When Al diffusion along the (11-21)[1-100] symmetric tilt grain boundary in hcp Ru is calculated with r²SCAN (remark: this method missed its lab check), the energy of the substitutional Al above the most stable state of Al there is 0.00 eV and the energy of the pair of substitutional Al and a vacancy on Ru sites above the most stable state of Al there is 1.77 eV.